{"formula": "cubic TiSrO₃", "case": "Re-on-Ti substitution", "xc": "r2SCAN with HSE06 band edges", "remark": "a charge may not be stable; a further charge may be stable", "lowest stable defect charge state [e]": -3}